Formula, Space group, Theory, Result
PrAuCd, P-62m, "r2SCAN, with independent particles", film extinction coefficient at 193 nm 1.63; Re(ñ) of the film at 193 nm 1.17
Al9CrO12(BO3)2, P1, "r2SCAN+U with the gap of HSE06, with independent particles", film extinction coefficient at 193 nm 0.00; Re(ñ) of the film at 193 nm 1.78
K₄ZnBi₂, R-3m, "r2SCAN+rVV10 with the gap of HSE06, with independent particles", film extinction coefficient at 193 nm 1.34; Re(ñ) of the film at 193 nm 0.73
SiAs₄Se₈, F-43m, "r2SCAN+rVV10 with the gap of HSE06, with independent particles", film extinction coefficient at 193 nm 2.12; Re(ñ) of the film at 193 nm 1.17
Ti₆CrCo₅, Cmmm, "r2SCAN, with independent particles", film extinction coefficient at 193 nm 2.32; Re(ñ) of the film at 193 nm 0.83; thickness needed to block 193 nm light to OD 3 49 nm
CaMgBi, Pnma, "r2SCAN+rVV10, with independent particles", film extinction coefficient at 193 nm 1.86; Re(ñ) of the film at 193 nm 0.84; thickness needed to block 193 nm light to OD 3 62 nm
Ca₅Ge₃, I4/mcm, "r2SCAN, with independent particles", film extinction coefficient at 193 nm 1.70; Re(ñ) of the film at 193 nm 1.17
LaIn₂Bi, P4/mmm, "r2SCAN+rVV10, with independent particles", film extinction coefficient at 193 nm 2.14; Re(ñ) of the film at 193 nm 0.82
Ag₅Au₅Zn₂, C2/m, "r2SCAN, with independent particles", film extinction coefficient at 193 nm 1.27; Re(ñ) of the film at 193 nm 1.28
SrAg₄Ge₂, Cmmm, "r2SCAN, with independent particles", film extinction coefficient at 193 nm 1.58; Re(ñ) of the film at 193 nm 1.05
Hf₆N₅, C2/m, "r2SCAN, with independent particles", film extinction coefficient at 193 nm 1.23; Re(ñ) of the film at 193 nm 2.15; thickness needed to block 193 nm light to OD 3 85 nm
LaNi3In6, Pmmn, "r2SCAN, with independent particles", film extinction coefficient at 193 nm 2.18; Re(ñ) of the film at 193 nm 0.88; thickness needed to block 193 nm light to OD 3 52 nm
MgPd₇Au₄, P4/mmm, "r2SCAN, with independent particles", film extinction coefficient at 193 nm 1.34; Re(ñ) of the film at 193 nm 1.27
BiAs₃Te₆, R3m, "r2SCAN with the gap of HSE06, with independent particles", film extinction coefficient at 193 nm 1.43; Re(ñ) of the film at 193 nm 0.96
Ho6IrO12, R-3, "r2SCAN with the gap of HSE06, with independent particles", film extinction coefficient at 193 nm 0.43; Re(ñ) of the film at 193 nm 2.51
HfNb2Mo, Immm, "r2SCAN, with independent particles", film extinction coefficient at 193 nm 2.72; Re(ñ) of the film at 193 nm 1.15; thickness needed to block 193 nm light to OD 3 40 nm
LiPrIn₂, Cmcm, "r2SCAN+rVV10, with independent particles", film extinction coefficient at 193 nm 1.91; Re(ñ) of the film at 193 nm 0.81; thickness needed to block 193 nm light to OD 3 60 nm
Sc3N2S, P63/mmc, "r2SCAN+rVV10, with independent particles", film extinction coefficient at 193 nm 1.61; Re(ñ) of the film at 193 nm 2.37
UIr₂Ge₂, P4/nmm, "r2SCAN, with independent particles", film extinction coefficient at 193 nm 1.96; Re(ñ) of the film at 193 nm 2.27
Co₃Al₄, R-3m, "r2SCAN, with independent particles", film extinction coefficient at 193 nm 2.28; Re(ñ) of the film at 193 nm 1.96
FeCo₃Al₂, P4/mmm, "r2SCAN, with independent particles", film extinction coefficient at 193 nm 1.98; Re(ñ) of the film at 193 nm 2.10; thickness needed to block 193 nm light to OD 3 53 nm
Pd₇InAs₂, I4/mmm, "r2SCAN+rVV10, with independent particles", film extinction coefficient at 193 nm 1.39; Re(ñ) of the film at 193 nm 1.58; thickness needed to block 193 nm light to OD 3 78 nm
CsAu₃Ga₂, Pnma, "r2SCAN, with independent particles", film extinction coefficient at 193 nm 1.42; Re(ñ) of the film at 193 nm 1.24
Sb₄SiS₇, P-3m1, "r2SCAN with the gap of HSE06, with independent particles", film extinction coefficient at 193 nm 2.00; Re(ñ) of the film at 193 nm 1.21